Simulation summary

Mg<sub>4</sub>YPt<sub>2</sub> (P4<sub>2</sub>/mnm) by TM (remark: doubtful: it includes the strain energy of another functional's geometry) => enthalpy of formation -0.56 eV atom⁻¹